Simulation summary

Crystal	System	Theory	Remark	gas-phase electronic contribution to the activation free energy at 25 °C [kJ/mol]	ΔΔG‡_solv (continuum model, 25 °C) [kJ/mol]	ΔZPE‡ at 25 °C [kJ/mol]	Thermal enthalpy term ΔH‡_therm of the Gibbs energy of activation at 25 °C [kJ/mol]	−TΔS contribution to ΔG‡ at 25 °C [kJ/mol]
Si–N bond cleavage by F⁻ in the silicon nitride cluster model SiF<sub>3</sub>-N(SiH<sub>3</sub>)<sub>2</sub> in aqueous solution	no additional explicit H2O molecules, 1 mol/L etchant, associative route	ωB97M-V/SMD//B3LYP-D4	this method missed its lab check; rough, as its top isn't a saddle; with so few waters the barrier may be far off; ωB97M-V's Si-N barriers are far below those from measured etch rates	180.6	0.3	-8.1	4.5	-12.1
aqueous cleavage of the Si-O bond of Si(OH)3-OB(OH)3⁻ (a cluster model of borosilicate glass) by HF2⁻ with NH4⁺	with 3 extra water molecules treated explicitly, 1 mol L⁻¹ preassembled etchant, via an associative pathway	ωB97M-V/SMD//B3LYP-D4	this method missed its lab check	-82.4	51.8	13.7	-7.9	71.4
aqueous acid hydrolysis (H<sub>3</sub>O⁺) of the Si-O bond joining Si(C<sub>2</sub>H<sub>5</sub>)(CH<sub>3</sub>)<sub>2</sub> and OSiH<sub>3</sub> in a silylated-oxide or low-k-film cluster model	extra explicit H2O: 3, etchant: 1 mol/L, pathway: direct, no adduct	ωB97M-V/SMD//B3LYP-D4	this method missed its lab check; probably too high, as the hydronium must stay beside the bond	15.2	20.5	8.8	-0.1	53.2
aqueous-phase Si–N bond scission by F⁻/NH<sub>4</sub>⁺ in the SiN_x model cluster Si(NH<sub>2</sub>)<sub>2</sub>(OH)-NH<sub>2</sub>	with 3 extra water molecules treated explicitly, 1 mol L⁻¹ preassembled etchant, via an associative pathway	ωB97M-V/SMD//B3LYP-D4	this method missed its lab check; ωB97M-V's Si-N barriers are far below those from measured etch rates	-40.1	21.3	5.6	4.5	38.8
the aqueous cleavage of the Si-N bond of Si(OH)3-N(SiH3)2 (a cluster model of silicon nitride) by acetic acid	3 further explicit waters, etchant at 1 mol/L, associative path	ωB97M-V/SMD//B3LYP-D4	this method missed its lab check; ωB97M-V's Si-N barriers are far below those from measured etch rates	5.2	12.9	6.0	-2.0	58.4
the aqueous cleavage of the Si-Ge bond of Si(GeH3)(OH)2-GeH3 (a cluster model of SiGe) by F⁻	4 further explicit waters, etchant at 1 mol/L, associative path	ωB97M-V/SMD//B3LYP-D4	this method missed its lab check; ωB97M-V's barriers for Ge and SiGe are far above those from measured etch rates	-118.8	80.2	10.5	-2.3	60.3
Ge–O rupture in Ge(GeH<sub>3</sub>)<sub>2</sub>(OH)–OGeH<sub>3</sub> by OH⁻ in aqueous medium (cluster model, native GeOx)	explicit solvation by 3 further H2O, 1 mol dm⁻³ etchant, by an associative mechanism	ωB97M-V/SMD//B3LYP-D4	this method missed its lab check	-93.7	66.9	5.7	-3.7	64.3
W–N hydrolysis step in wet etching of surface-oxidized tungsten nitride by aqueous acid (H<sub>3</sub>O⁺ on the WO<sub>2</sub>(OH)-NHWO<sub>2</sub>OH cluster)	3 more waters included explicitly, 1 mol dm⁻³ etchant, proceeds by hydrolysis	ωB97M-V/SMD//B3LYP-D4	this method missed its lab check; the metal has fewer neighbors than in many solids, so may react far more easily than its film; the metal may hold too few waters; ωB97M-V's barriers on metals are below measured ones; forms with a further bridge, which can be much lower, were left out	86.0	-42.2	-2.0	-2.2	3.5
oxidation of Si(SiH<sub>3</sub>)(OH)<sub>2</sub>-H at its Si-H bond by H<sub>2</sub>O<sub>2</sub> with added NH<sub>3</sub> in aqueous solution (cluster model of Si)	3 extra waters included explicitly, relative to the preassociated etchant at 1 M, multistep oxidation path	ωB97M-V/SMD//B3LYP-D4	this method missed its lab check	8.1	5.8	6.8	-1.4	57.4
cleavage of the Si–O bond of Si(OSiH<sub>3</sub>)(CH<sub>3</sub>)<sub>2</sub>–OSiH<sub>3</sub>, a molecular model of a low-κ organosilicate dielectric, by HF together with HCl in water	with 3 extra water molecules treated explicitly, 1 mol L⁻¹ preassembled etchant, via an associative pathway	ωB97M-V/SMD//B3LYP-D4	this method missed its lab check	-0.1	14.6	5.7	0.4	55.9
silicon–silicon bond cleavage of SiH<sub>3</sub>–SiH<sub>3</sub> by F⁻ in water, modelling silicon	1 extra explicit H2O, 1 M etchant, associative mechanism	ωB97M-V/SMD//B3LYP-D4	this method missed its lab check; rough, as its top isn't a saddle; with so few waters the barrier may be far off	-87.4	101.5	0.0	3.8	27.4
attack of OH⁻, accompanied by N(CH<sub>3</sub>)<sub>4</sub>⁺, that cleaves the Si–Ge bond of Si(GeH<sub>3</sub>)<sub>2</sub>(OH)-GeH<sub>3</sub> (a molecular model of SiGe) in water	with 3 extra water molecules treated explicitly, 1 mol L⁻¹ preassembled etchant, via an associative pathway	ωB97M-V/SMD//B3LYP-D4	this method missed its lab check; ωB97M-V's barriers for Ge and SiGe are far above those from measured etch rates	14.6	39.4	-3.0	-4.9	10.0
the aqueous cleavage of the Si-P bond of SiF3-PH2 (a cluster model of phosphorus-doped silicon) by HF	3 further explicit waters, etchant at 1 mol/L, associative path	ωB97M-V/SMD//B3LYP-D4	this method missed its lab check	31.2	-40.5	-2.5	0.5	49.5